With PBEsol0, we obtain for Zn3Se2Te (C222) a calculated largest E_g near the Fermi energy of 2.648 eV and a calculated HOMO-LUMO energy gap ΔE_HL of 2.648 eV.